DFT results

Compound; Space group; Case; Theory; Remark; Result
bare Mo(110); -; band of the torsion of CH3 bonded to three Mo (one mode per cell) at the reacting site after the step GaMe3 → GaMe2* + Me*, 1.1 nm² cell; rev-vdW-DF2; "not checked against measurements; the product may have lower forms"; infrared band strength per cell for out-of-plane polarisation 0.0 km/mol
RhSi; Pnma; Na diffusing by the vacancy mechanism, on Si's site, paired with a vacancy of Si, axes b < a < c; optB86b-vdW on r2SCAN geometries; the same calculation in r2SCAN missed its lab check; activation energy for diffusion with a frozen-in vacancy concentration 0.65 eV